[LAK] cubic Sc4C3 (I-43d): density = 3.78 g/cm³
[r²SCAN] triclinic MgPtMoO6 (P-1): density = 7.03 g/cm³, energy above competing phases = 21 meV/atom, cohesive energy = 5.19 eV/atom